DFT results

DFT-LDA run on TiO2 anatase, Imma phase under -3% (100) epitaxial strain (remark: not checked against measurements; its symmetry isn't settled) finished: strain energy relative to the stress-free cell = 67.7 meV per formula unit, mean in-plane stress (positive if tensile) = -11.9 GPa